Calculated properties

We ran r2SCAN meta-GGA on BiSbNb₂O₈ in Cm (remark: doubtful: the cell and its end members may not have kept one structure) and found that its energy of mixing from BiNbO4 and SbNbO4 in the Cmc21 structure is 16.45 meV/atom.